DFT results

## orthorhombic Ca₂CdAs₂ [Cmc2₁]
r2SCAN and r2SCAN+rVV10 results
remark: signs depend on the cell's orientation
electrons' part of the Pockels coefficient (r33): 1.19 pm/V
electrons' part of the Pockels coefficient (r51): -0.54 pm/V
electrons' part of the Pockels coefficient (r23): 0.48 pm/V
electrons' part of the Pockels coefficient (r13): -0.52 pm/V
electrons' part of the Pockels coefficient (r42): 0.51 pm/V

## half-Heusler HfRhSb [F-43m]
r²SCAN results
remark: signs depend on the cell's orientation
electrons' part of the Pockels coefficient (r41): 1.55 pm/V